DFT results

BaZnO2(01-12) [P3_121] on CuI(110) [F-43m] was studied in r2SCAN+rVV10, where its W_sep equals 0.84 J m⁻², its smallest cross-interface atomic separation equals 1.87 Å and its interface dipole barrier equals -0.74 eV. Within r2SCAN+rVV10 with HSE06 band edges, FeBO3(10-11) [R-3c] covered by ZnWO4(010) [P2/c] is found to have a valence band lineup (ZnWO4 measured from FeBO3) of -0.15 eV and a conduction band lineup (ZnWO4 measured from FeBO3) of 0.46 eV.